Simulation summary

formula	system	method	(PF/τ)_max (300 K) [×10¹⁰ W/(m K² s)]	(PF/τ)_max (600 K) [×10¹⁰ W/(m K² s)]	(PF/τ)_max (900 K) [×10¹⁰ W/(m K² s)]
stannite Cu₂HgSnS₄	p-type conduction	HSE06+SOC	14	39	68
reidite-type HfSiO₄	p-type conduction	HSE06+SOC	22	44	52